Computed values

LAK on r²SCAN geometries predicts that an O atom (bonded to 1 In, 1 Ga and 1 Zn; 2.89 Å from the defect) at interstitial H (charge -1; as H on metal; nearest metals Ga at 1.7 Å, Zn at 1.8 Å, Ga at 3.1 Å, In at 3.4 Å and In at 3.5 Å) in reduced-density amorphous InGaZnO4 (ρ = 4.75 g cm⁻³) (remark: such values missed their lab check; a learned potential made the glass; usually not the lowest form at this charge) has a ¹⁷O quadrupolar coupling constant C_Q of 4.47 MHz.
DFT-r2SCAN predicts that an O atom (bonded to 1 In and 2 Ga; 2.67 Å from the defect) at an O vacancy holding one H (charge -1; as H on metal; the missing O was bonded to 1 In, 2 Ga and 1 Zn; nearest metals Ga at 1.6 Å, In at 1.8 Å, Ga at 2.1 Å, Zn at 2.6 Å and Zn at 3.6 Å) in In-Ga-Zn oxide (amorphous, 1:2:1 metal atomic ratio) (remark: such values missed their lab check; a learned potential made the glass; metals trap two of the electrons, and in HSE06 such forms are almost never as stable as charge +1) has a ¹⁷O quadrupolar coupling constant C_Q of 6.10 MHz and an asymmetry ηQ of the quadrupole coupling tensor of 0.40.